Calculated properties

| Formula | Symmetry | Functional | Energy of mixing from BP and AlP in the F-43m structure [meV/atom] |
|---|---|---|---|
| AlB₃P₄ | No. 215 | PBE+D3(BJ) | 249.8 |